{"compound": "ordered LaAs0.8Sb0.2", "space_group": "I4/mmm", "system": "(001) biaxial strain, ε = -0.75%", "method": "PET-OMat-S (machine-learned potential)", "volume [Å³/atom]": 30.4}